Q: What does DFT (r2SCAN) give for Hf₂WSi₂ (space group P4/mbm)?
A: The volume is 16.5 Å³/atom.

Q: What does DFT (r2SCAN) give for Na₃AgTe₄O₁₄ (space group C2/m)?
A: The energy of mixing from Ag2Te2O7 and Na2Te2O7 in the Imma structure is -2.476 meV/atom.

Q: What does DFT (r2SCAN) give for a neutral vacancy on the Nb sublattice (V_Nb) (next to 3 Nb, 1 Se and 5 Te) in Nb₄GaTe₆Se₂ (space group Imm2) (pure-element reservoirs, 26-atom supercell)?
A: The defect formation energy is 2.77 eV.

Q: What does hybrid DFT (HSE06) give for a Zn₃Al(1 1 0) slab (space group P4/mmm) (11.8 Å thick)?
A: The theoretical band gap is 0.00 eV.